We ran r2SCAN+rVV10 on PdInSb₄ in P4/mmm and found that its density of states within about 0.2 eV of the Fermi level is 0.441 states/eV per atom.
We ran v2-sregTM on ordered YP₀.₈Sb₀.₂ in R3̄m (-1.5% biaxial strain in the (10-10) plane) and found that its density of states within about 0.2 eV of the Fermi level is 0.151 states/eV per atom.
We ran BEEF-vdW on Pt₅CuAl₄ in P4/mmm and found that its density of states within about 0.2 eV of the Fermi level is 0.292 states/eV per atom.
We ran r2SCAN+D3(BJ) on SbS in C2/m and found that its density of states within about 0.2 eV of the Fermi level is 0.092 states/eV per atom.